We ran transition-state theory on r²SCAN+rVV10 on the reaction MoO2Cl2 → MoO2Cl* + Cl* at a full inhibitor layer of hexanethiol (bound by HexSH → C6H13S* + ½ H2; 5.9 per nm²), less one molecule per cell, on bare (110) face of molybdenum (supercell area 1.54 nm², p<sub>gas</sub> = 10 Pa) (remark: not checked against measurements; from a constrained structure, not a true saddle; the adsorbed precursor is ionized, so this holds only at about one per cell; the inhibitors move aside, over an unknown barrier; the rate leaves out the wait in a deeper state, so may be far too fast; the reference layer relaxed to a lower form; the top may be a constrained point on the way into the layer; with estimated vibrations) and found that its log10 of the site-normalised net rate (s⁻¹) at 250 °C, parallel reactions not considered is 0.0, its log10 of the site-normalised net rate (s⁻¹) at 400 °C, parallel reactions not considered is -0.1 and its log10 of the site-normalised net rate (s⁻¹) at 550 °C, parallel reactions not considered is -0.1.
When the reaction [C4H9O3P]H* + Ru(EtCp)2 → [C4H9O3P]Ru(EtCp)* + EtCpH (Ru(EtCp)2 = bis(ethylcyclopentadienyl)ruthenium) at a full inhibitor layer of butylphosphonic acid (bound by BuPO3H2 + OH* → PC4H10O3* + H2O; 3.8 per nm²), less one molecule per cell, on disordered RuO<sub>2</sub> adlayer on Ru(0001) with surface OH coverage of 3.8 per nm² (model of native RuOx on Ru) (supercell area 1.57 nm², p<sub>gas</sub> = 10 Pa) is calculated with transition-state theory on rev-vdW-DF2//r²SCAN+rVV10 (remark: not checked against measurements; from a constrained structure, not a true saddle; its electronic state is in doubt; one patch of a glass that a learned potential made; the reference layer relaxed to a lower form; with estimated vibrations), the log10 of the site-normalised net rate (s⁻¹) at 150 °C, parallel reactions not considered is -18.8, the log10 of the site-normalised net rate (s⁻¹) at 250 °C, parallel reactions not considered is -15.4 and the log10 of the site-normalised net rate (s⁻¹) at 350 °C, parallel reactions not considered is -13.0.
When the reaction Hf(NEtMe)4 → HfC12H32N4(H)* (in which the surface's O-H bond parts, with what it took from the surface in brackets; Hf(NEtMe)4 = tetrakis(ethylmethylamido)hafnium) at a full inhibitor layer of (dimethylamino)trimethylsilane (bound by SiMe3(NMe2) + H* → SiC3H9* + C2H7N; 2.5 per nm²), less one molecule per cell, on a-HfO<sub>2</sub> (6.7 OH/nm²) (supercell area 1.19 nm², p<sub>gas</sub> = 10 Pa) is calculated with transition-state theory on rev-vdW-DF2//r²SCAN+rVV10 (remark: not checked against measurements; a product has no bond to the surface, and might desorb; crowded by its periodic images; one patch of a glass that a learned potential made; the product can fall back, so it assumes a further step that takes 1 s; with estimated vibrations), the log10 of the site-normalised net rate (s⁻¹) at 150 °C, parallel reactions not considered is -10.1, the log10 of the site-normalised net rate (s⁻¹) at 250 °C, parallel reactions not considered is -11.7 and the log10 of the site-normalised net rate (s⁻¹) at 350 °C, parallel reactions not considered is -12.7.
We ran transition-state theory on r²SCAN+rVV10 on the reaction N-H* + MoOCl4 → N-MoOCl3* + HCl on Si(100)-(2×1), with one NH2 and one H on each dimer, and every NH2 on the same side of the row (1.18 nm² cell, gas at 10 Pa) (remark: this method missed its lab check on sticking probabilities; an electron probably moves on adsorption; the adsorbed by-product has given its proton to another atom; the path was followed in a higher electronic state) and found that its log10 of the site-normalised net rate (s⁻¹) at 150 °C, parallel reactions not considered is 3.4, its log10 of the site-normalised net rate (s⁻¹) at 250 °C, parallel reactions not considered is 4.1, its log10 of the site-normalised net rate (s⁻¹) at 350 °C, parallel reactions not considered is 3.9 and its log10 of the site-normalised net rate (s⁻¹) at 450 °C, parallel reactions not considered is 3.4.
We ran transition-state theory on r²SCAN+rVV10 on the reaction RuCp2 → Ru(C5H5)* + C5H5* (RuCp2 = bis(cyclopentadienyl)ruthenium) on a-InGaZnO<sub>4</sub> (6.9 OH/nm²) (supercell area 1.16 nm², p<sub>gas</sub> = 10 Pa) (remark: this method missed its lab check on sticking probabilities; one patch of a glass that a learned potential made; other bonds change too; the product can fall back, so it assumes a further step that takes 1 s; the saddle may be that of another motion; the slab has a lower form; with estimated vibrations) and found that its log10 of the site-normalised net rate (s⁻¹) at 150 °C, parallel reactions not considered is -25.5, its log10 of the site-normalised net rate (s⁻¹) at 250 °C, parallel reactions not considered is -23.3, its log10 of the site-normalised net rate (s⁻¹) at 350 °C, parallel reactions not considered is -21.7 and its log10 of the site-normalised net rate (s⁻¹) at 450 °C, parallel reactions not considered is -20.6.
When the reaction Ru(dmpd)* + H2 → RuH(dmpd)* + H* (with that H on an atom that held the fragment) on amorphous MoO3 with 4.1 OH per nm² (a model of molybdenum's native oxide), carrying the product of O-H* + Ru(dmpd)2 → O-Ru(dmpd)* + Hdmpd (supercell area 1.46 nm², p<sub>gas</sub> = 10 Pa) is calculated with transition-state theory on rev-vdW-DF2//r²SCAN+rVV10 (remark: not checked against measurements; from a constrained structure, not a true saddle; its electronic state is in doubt; one patch of a glass that a learned potential made; the precursor's own reaction is doubtful; the product can fall back, so it assumes a further step that takes 1 s; with estimated vibrations), the log10 of the site-normalised net rate (s⁻¹) at 150 °C, parallel reactions not considered is -8.9, the log10 of the site-normalised net rate (s⁻¹) at 250 °C, parallel reactions not considered is -8.9, the log10 of the site-normalised net rate (s⁻¹) at 350 °C, parallel reactions not considered is -9.2 and the log10 of the site-normalised net rate (s⁻¹) at 450 °C, parallel reactions not considered is -9.4.
We ran transition-state theory on rev-vdW-DF2//r²SCAN+rVV10 on the reaction Hf(NMe2)4 → C8H23HfN4* + H* (by C-H scission; Hf(NMe2)4 = tetrakis(dimethylamido)hafnium) at a full inhibitor layer of CF3C2H4SH (bound by CF3C2H4SH → C3H4SF3* + ½ H2; 6.1 per nm²), less one molecule per cell, on bare (110) face of tungsten (supercell area 1.48 nm², p<sub>gas</sub> = 10 Pa) (remark: not checked against measurements; the reference layer relaxed to a lower form; with estimated vibrations) and found that its log10 of the site-normalised net rate (s⁻¹) at 150 °C, parallel reactions not considered is -32.5, its log10 of the site-normalised net rate (s⁻¹) at 250 °C, parallel reactions not considered is -27.6 and its log10 of the site-normalised net rate (s⁻¹) at 350 °C, parallel reactions not considered is -24.2.
We ran transition-state theory on ωB97M-V//r²SCAN+rVV10 on the reaction O-H* + HfCl4 → O-HfCl3* + HCl at a full inhibitor layer of butanethiol (bound by BuSH + OH* → C4H9S* + H2O; 5.8 per nm²), less one molecule per cell, on hydroxylated hexagonal La2O3(0001), with 10.0 OH per nm² (1.20 nm² cell, gas at 10 Pa) (remark: not checked against measurements; from a constrained structure, not a true saddle; the separated products may be too high; the slab has a lower form; the surface has many forms, and lower ones may exist; the true top may be higher; with estimated vibrations) and found that its log10 of the site-normalised net rate (s⁻¹) at 150 °C, parallel reactions not considered is -0.2, its log10 of the site-normalised net rate (s⁻¹) at 250 °C, parallel reactions not considered is -0.2 and its log10 of the site-normalised net rate (s⁻¹) at 350 °C, parallel reactions not considered is -0.2.
We ran transition-state theory on rev-vdW-DF2//r²SCAN+rVV10 on the reaction O-H* + Ru(EtCp)(dmpd) → O-Ru(EtCp)* + Hdmpd (Ru(EtCp)(dmpd) = (2,4-dimethylpentadienyl)(ethylcyclopentadienyl)ruthenium) on a-WO<sub>3</sub> with 4.1 OH/nm² (W native oxide model) (supercell area 1.46 nm², p<sub>gas</sub> = 10 Pa) (remark: this method missed its lab check on sticking probabilities; a lower path may exist; one patch of a glass that a learned potential made; the saddle may be that of another motion) and found that its log10 of the site-normalised net rate (s⁻¹) at 150 °C, parallel reactions not considered is 2.3, its log10 of the site-normalised net rate (s⁻¹) at 250 °C, parallel reactions not considered is 2.8, its log10 of the site-normalised net rate (s⁻¹) at 350 °C, parallel reactions not considered is 2.7 and its log10 of the site-normalised net rate (s⁻¹) at 450 °C, parallel reactions not considered is 2.3.
We ran transition-state theory on optB88-vdW//r²SCAN+rVV10 on the reaction MoCl5 → MoCl4* + Cl* at a full inhibitor layer of butylphosphonic acid (bound by BuPO3H2 → PC4H10O3* + ½ H2; 4.8 per nm²), less one molecule per cell, on bare (111) face of platinum (supercell area 1.67 nm², p<sub>gas</sub> = 10 Pa) (remark: not checked against measurements; the product can fall back, so it assumes a further step that takes 1 s; the reference layer relaxed to a lower form; with estimated vibrations) and found that its log10 of the site-normalised net rate (s⁻¹) at 250 °C, parallel reactions not considered is 0.4, its log10 of the site-normalised net rate (s⁻¹) at 400 °C, parallel reactions not considered is -1.2 and its log10 of the site-normalised net rate (s⁻¹) at 550 °C, parallel reactions not considered is -3.4.
We ran transition-state theory on rev-vdW-DF2//r²SCAN+rVV10 on the reaction Ru(acac)3 → Ru(acac)2* + acac* (Ru(acac)3 = tris(acetylacetonato)ruthenium) at a full inhibitor layer of acetic acid (bound by AcOH → C2H3O2* + ½ H2; 7.6 per nm²) on bare (0001) face of ruthenium (supercell area 1.57 nm², p<sub>gas</sub> = 10 Pa) (remark: not checked against measurements; a surface atom is drawn up, over an unknown barrier; from a constrained structure, not a true saddle; the final products' energy is unknown; with estimated vibrations) and found that its log10 of the site-normalised net rate (s⁻¹) at 150 °C, parallel reactions not considered is -69.1, its log10 of the site-normalised net rate (s⁻¹) at 250 °C, parallel reactions not considered is -57.3 and its log10 of the site-normalised net rate (s⁻¹) at 350 °C, parallel reactions not considered is -49.3.
When the reaction MoOCl3* + H2 → MoHOCl2* + HCl on hydroxylated monoclinic ZrO2(-111), with 4.5 bridging OH per nm², carrying the product of O-H* + MoOCl4 → O-MoOCl3* + HCl (1.33 nm² cell, gas at 10 Pa) is calculated with transition-state theory on rev-vdW-DF2//r²SCAN+rVV10 (remark: not checked against measurements), the log10 of the site-normalised net rate (s⁻¹) at 150 °C, parallel reactions not considered is -11.5, the log10 of the site-normalised net rate (s⁻¹) at 250 °C, parallel reactions not considered is -8.8, the log10 of the site-normalised net rate (s⁻¹) at 350 °C, parallel reactions not considered is -7.0 and the log10 of the site-normalised net rate (s⁻¹) at 450 °C, parallel reactions not considered is -5.7.
When the reaction O-H* + WCl5 → O-WCl4* + HCl at a full inhibitor layer of bis(dimethylamino)dimethylsilane (bound by SiMe2(NMe2)2 + H* → SiC4H12N* + C2H7N; 1.8 per nm²) on a-Al<sub>2</sub>O<sub>3</sub> (7.2 OH/nm²) (supercell area 1.11 nm², p<sub>gas</sub> = 10 Pa) is calculated with transition-state theory on HSE06-D3(BJ)//r²SCAN+rVV10 (remark: not checked against measurements; from a constrained structure, not a true saddle; one patch of a glass that a learned potential made; the slab has a lower form; the top may be a constrained point on the way into the layer; with estimated vibrations), the log10 of the site-normalised net rate (s⁻¹) at 400 °C, parallel reactions not considered is 2.1 and the log10 of the site-normalised net rate (s⁻¹) at 550 °C, parallel reactions not considered is 1.7.
We ran transition-state theory on optB88-vdW//r²SCAN+rVV10 on the reaction Hf(NMe2)4 → C8H23HfN4* + H* (by C-H scission; Hf(NMe2)4 = tetrakis(dimethylamido)hafnium) at a full inhibitor layer of (dimethylamino)trimethylsilane (bound by SiMe3(NMe2) → SiC5H14N* + H*; 2.7 per nm²), less one molecule per cell, on pristine Si–Co–Si trilayer-terminated CoSi<sub>2</sub>(111) (supercell area 1.10 nm², p<sub>gas</sub> = 10 Pa) (remark: not checked against measurements; assumes that the H is carried off; with estimated vibrations) and found that its log10 of the site-normalised net rate (s⁻¹) at 150 °C, parallel reactions not considered is -13.7, its log10 of the site-normalised net rate (s⁻¹) at 250 °C, parallel reactions not considered is -11.2 and its log10 of the site-normalised net rate (s⁻¹) at 350 °C, parallel reactions not considered is -10.8.
We ran transition-state theory on r²SCAN+rVV10 on the reaction Ru(EtCp)2 → RuC14H17* + H* (Ru(EtCp)2 = bis(ethylcyclopentadienyl)ruthenium) at a full inhibitor layer of aniline (bound by aniline → C6H6N* + H*; 1.4 per nm²) on amorphous SiO<sub>2</sub> dried to 1.4 free OH per nm², with strained Si atoms exposed (supercell area 1.45 nm², p<sub>gas</sub> = 10 Pa) (remark: not checked against measurements; one patch of a glass that a learned potential made; the product can fall back, so it assumes a further step that takes 1 s; the slab has a lower form; with estimated vibrations) and found that its log10 of the site-normalised net rate (s⁻¹) at 150 °C, parallel reactions not considered is -22.0, its log10 of the site-normalised net rate (s⁻¹) at 250 °C, parallel reactions not considered is -20.9 and its log10 of the site-normalised net rate (s⁻¹) at 350 °C, parallel reactions not considered is -20.1.
We ran transition-state theory on optB88-vdW//r²SCAN+rVV10 on the reaction AlEt3 → AlEt2* + Et* (AlEt3 = triethylaluminium) at a full inhibitor layer of butanethiol (bound by BuSH → C4H9S* + ½ H2; 6.1 per nm²) on bare (111) face of copper (supercell area 1.48 nm², p<sub>gas</sub> = 10 Pa) (remark: not checked against measurements; a higher saddle may lie on the way; a surface atom is drawn up, over an unknown barrier; an inhibitor lifts off the surface, over an unknown barrier; from a constrained structure, not a true saddle; includes a rearrangement of the surface; the inhibitors move aside, over an unknown barrier; the product can fall back, so it assumes a further step that takes 1 s; the top may be a constrained point on the way into the layer; with estimated vibrations) and found that its log10 of the site-normalised net rate (s⁻¹) at 150 °C, parallel reactions not considered is -26.5, its log10 of the site-normalised net rate (s⁻¹) at 250 °C, parallel reactions not considered is -23.9 and its log10 of the site-normalised net rate (s⁻¹) at 350 °C, parallel reactions not considered is -22.2.
We ran transition-state theory on optB88-vdW//r²SCAN+rVV10 on the reaction Ge-H* + Hf(NEtMe)4 → Ge-Hf(NEtMe)3* + HNEtMe (Hf(NEtMe)4 = tetrakis(ethylmethylamido)hafnium) on H-covered Si<sub>0.5</sub>Ge<sub>0.5</sub>(100)-(2×1) in which both atoms of every dimer carry one H each (supercell area 1.22 nm², p<sub>gas</sub> = 10 Pa) (remark: r2SCAN+rVV10 missed its lab check on sticking probabilities; crowded by its periodic images; one random arrangement of the alloy) and found that its log10 of the site-normalised net rate (s⁻¹) at 150 °C, parallel reactions not considered is 4.1, its log10 of the site-normalised net rate (s⁻¹) at 250 °C, parallel reactions not considered is 3.9, its log10 of the site-normalised net rate (s⁻¹) at 350 °C, parallel reactions not considered is 3.2 and its log10 of the site-normalised net rate (s⁻¹) at 450 °C, parallel reactions not considered is 2.4.
When the reaction [C4H10Si]H* + MoCl5 → [C4H10Si]MoCl4* + HCl at a full inhibitor layer of butylsilane (bound by SiH3(nBu) → SiC4H11* + ½ H2; 5.6 per nm²), less one molecule per cell, on bare TiN(100) slab (supercell area 1.78 nm², p<sub>gas</sub> = 10 Pa) is calculated with transition-state theory on optB88-vdW//r²SCAN+rVV10 (remark: not checked against measurements; a lower path may exist; from a constrained structure, not a true saddle; other bonds change too; the adsorbed precursor is ionized, so this holds only at about one per cell; the true top may be higher; with estimated vibrations), the log10 of the site-normalised net rate (s⁻¹) at 250 °C, parallel reactions not considered is -23.5, the log10 of the site-normalised net rate (s⁻¹) at 400 °C, parallel reactions not considered is -18.8 and the log10 of the site-normalised net rate (s⁻¹) at 550 °C, parallel reactions not considered is -15.8.
When the reaction N-[C6H12BO2]* + HfCl4 → N-HfCl3* + [C6H12BO2]Cl at a full inhibitor layer of pinacolborane (bound by HBpin + H* → BC6H12O2* + H2; 1.7 per nm²), less one molecule per cell, on NH<sub>2</sub>/NH-terminated amorphous Si<sub>3</sub>N<sub>4</sub> (4.3 NH<sub>2</sub>/nm², 4.3 NH/nm²) (supercell area 1.16 nm², p<sub>gas</sub> = 10 Pa) is calculated with transition-state theory on HSE06-D3(BJ)//r²SCAN+rVV10 (remark: not checked against measurements; its edge-sharing tetrahedra may be unusually reactive; one patch of a glass that a learned potential made; the slab has a lower form; with estimated vibrations), the log10 of the site-normalised net rate (s⁻¹) at 150 °C, parallel reactions not considered is -15.7, the log10 of the site-normalised net rate (s⁻¹) at 250 °C, parallel reactions not considered is -10.2 and the log10 of the site-normalised net rate (s⁻¹) at 350 °C, parallel reactions not considered is -6.4.
We ran transition-state theory on r²SCAN+rVV10 on the reaction Mo(C6H6)(C6H6·H)* + H2 → Mo(C6H6·H)(H2)* + C6H6 (with the co-reactant's H-H bond parted) on amorphous Ta<sub>2</sub>O<sub>5</sub> at an OH density of 4.7 per nm² on which Mo(C<sub>6</sub>H<sub>6</sub>)<sub>2</sub> has bound as O-Mo(C<sub>6</sub>H<sub>6</sub>)(C<sub>6</sub>H<sub>6</sub>·H)* by taking H from a surface O-H* (supercell area 1.27 nm², p<sub>gas</sub> = 10 Pa) (remark: not checked against measurements; a lower path may exist; from a constrained structure, not a true saddle; one patch of a glass that a learned potential made; the slab has a lower form; with estimated vibrations) and found that its log10 of the site-normalised net rate (s⁻¹) at 150 °C, parallel reactions not considered is -8.2, its log10 of the site-normalised net rate (s⁻¹) at 250 °C, parallel reactions not considered is -5.9, its log10 of the site-normalised net rate (s⁻¹) at 350 °C, parallel reactions not considered is -4.3 and its log10 of the site-normalised net rate (s⁻¹) at 450 °C, parallel reactions not considered is -3.1.
We ran transition-state theory on rev-vdW-DF2//r²SCAN+rVV10 on the reaction Ru(EtCp)2 → C14H17Ru* + H* (by C-H scission; Ru(EtCp)2 = bis(ethylcyclopentadienyl)ruthenium) on bare (111) face of iridium (supercell area 1.02 nm², p<sub>gas</sub> = 10 Pa) (remark: this method missed its lab check on sticking probabilities; a higher saddle may lie on the way; assumes that the H is carried off; crowded by its periodic images; the adsorbed molecule has a nearly broken bond; with estimated vibrations) and found that its log10 of the site-normalised net rate (s⁻¹) at 150 °C, parallel reactions not considered is 3.7, its log10 of the site-normalised net rate (s⁻¹) at 250 °C, parallel reactions not considered is 4.1, its log10 of the site-normalised net rate (s⁻¹) at 350 °C, parallel reactions not considered is 4.1 and its log10 of the site-normalised net rate (s⁻¹) at 450 °C, parallel reactions not considered is 4.1.
When the reaction O-H* + Ru(tmm)(CO)3 → O-Ru(CO)3(tmm·H)* (Ru(tmm)(CO)3 = tricarbonyl(trimethylenemethane)ruthenium) at a full inhibitor layer of 3-hexyne (bound by hexyne + H* → C6H11*; 2.8 per nm²), less one molecule per cell, on wurtzite CoO(0001) with 5.7 bridging OH per nm² (a model of native cobalt oxide) (supercell area 1.40 nm², p<sub>gas</sub> = 10 Pa) is calculated with transition-state theory on rev-vdW-DF2//r²SCAN+rVV10 (remark: not checked against measurements; the product can fall back, so it assumes a further step that takes 1 s; this method nearly closes the oxide's gap; with estimated vibrations), the log10 of the site-normalised net rate (s⁻¹) at 150 °C, parallel reactions not considered is -18.1, the log10 of the site-normalised net rate (s⁻¹) at 250 °C, parallel reactions not considered is -17.2 and the log10 of the site-normalised net rate (s⁻¹) at 350 °C, parallel reactions not considered is -16.7.
When the reaction HfCp2Me2 → C12H15Hf* + H* (by C-H scission; HfCp2Me2 = bis(cyclopentadienyl)dimethylhafnium) on bare Co(0001) (0.84 nm² cell, gas at 10 Pa) is calculated with transition-state theory on rev-vdW-DF2//r²SCAN+rVV10 (remark: this method missed its lab check on sticking probabilities; assumes that the H is carried off; crowded by its periodic images; other bonds change too), the log10 of the site-normalised net rate (s⁻¹) at 150 °C, parallel reactions not considered is 4.1, the log10 of the site-normalised net rate (s⁻¹) at 250 °C, parallel reactions not considered is 4.1, the log10 of the site-normalised net rate (s⁻¹) at 350 °C, parallel reactions not considered is 4.1 and the log10 of the site-normalised net rate (s⁻¹) at 450 °C, parallel reactions not considered is 4.0.